Compound	Symmetry	Case	Functional	Remark	Result
CH₃-terminated α-cristobalite SiO₂(101) (4.9 Si-CH₃/nm²)	-	N atom (in C2H6N; bonded to 2 C, and to C of the surface) of reacted Sn(NMe2)4 (split into C7H21N3Sn (with CH3 from the slab, with no bond to the surface) and C2H6N (on Si)), coverage 0.61 per nm²	HSE06 ΔSCF on r2SCAN+rVV10 geometries	not checked against measurements; other products may be lower	core-level N 1s binding-energy shift (relative to N bonded to 2 C and Sn in gaseous Sn(NMe2)4) 1.47 eV
beta-Si3N4	P63/m	C on Si's site next to a vacancy of N, charge +3, on the N site with 3 Si at 1.73 Å, atom: N with 1 C at 1.40 Å and 2 Si at 1.82 to 1.84 Å, 1.4 Å from the defect	r2SCAN ΔSCF	such values missed their lab check	core-level N 1s binding-energy shift (relative to the same site in the perfect crystal) 2.64 eV; core-level N 1s binding-energy shift (relative to the mean over N's sites in the perfect crystal) 2.74 eV; initial-state part of the N 1s shift (relative to the same site in the perfect crystal) 2.85 eV; final-state (screening) part of the N 1s shift (relative to the same site in the perfect crystal) -0.21 eV
hexagonal GaN	-	(V_Ga + Si_Ga) complex, charge -2, atom: N with 1 Si at 1.69 Å and 2 Ga at 1.89 to 1.90 Å, 1.7 Å from the defect	PBEsol ΔSCF on r2SCAN geometries	such values missed their lab check	core-level N 1s binding-energy shift (relative to the perfect crystal) -1.49 eV